Calculated properties

* BiZnZr (I4/mmm): PBEsol calculated VBM–CBM gap 0.00 eV
* HgRh₂Nb (I4/mmm), ε_biax = +2% in the (001) plane, all other strains zero: r2SCAN lowest zone-center optical phonon frequency (negative if imaginary) 73.39 1/cm
* Al₈N₅P₃ (P3m1): BEEF-vdW ΔH_f -0.83 eV atom⁻¹
* BaBO3 (P1), at 3 GPa: PBEsol lowest zone-center optical phonon frequency (negative if imaginary) 59.61 1/cm, mean clamped-ion dielectric constant 3.179, n_avg (long-wavelength limit, mean over directions) 1.783
* molybdenum dinitride (MoN₂) (P6̄m2), +2.25% equibiaxial strain in (0001): LDA strain energy 18.67 meV atom⁻¹, mean in-plane stress σ_∥ (positive = tensile) 14.31 GPa
* CuIrLa₂C (P4/mmm): PBEsol single-crystal elastic constant C33 397.4 GPa, single-crystal elastic constant C44 21.68 GPa, polarization-averaged intraband plasma energy 4.151 eV, ħω_p,ab 3.889 eV, unscreened plasma frequency along c 4.630 eV, ρ × λ (directional average) 17.27 10⁻¹⁶ Ω m²
* MgSr₅O₆ (C2/m): PBEsol K_0 97 GPa
* Ga₆N₂Sb₃As (P1): PBEsol average distance from Sb to its 4 nearest neighbors 2.616 Å
* InSc₂Ag (P4/mmm): HSE06 (remark: doubtful) mean Fermi velocity ⟨v_F⟩ 5.033 10⁵ m/s
* PtK₂S₂ (Cmc2₁): GW (G0W0@HSE06) calculated minimum direct band gap 3.674 eV
* SnZnRhRu (F4̄3m): HISS calculated VBM–CBM gap 0.00 eV
* TlNa₂PBr₆ (R3̄): r2SCAN (remark: doubtful) CBM effective mass 0.61 m₀
* CuLaSi₂ (R3̄m): PET-OMAD-S (machine-learned potential) cell volume per atom 18.4 Å³/atom
* Al2P (C2/m): PBEsol lattice parameter a 5.535 Å, cell length b 3.191 Å, unit-cell parameter c 11.21 Å, mass density 2.849 g/cm³, average nearest-neighbor distance 2.553 Å, average distance from Al to its 6 nearest neighbors 2.719 Å
* AlGa₃N₃Sb (Cm), lattice parameters set to In₃AlN₃Sb values: HSE06 (remark: doubtful) calculated minimum direct band gap 0.481 eV
* Zr2Ti3MoC6 (P4/mmm): HSE06 cell volume per atom 11.0 Å³/atom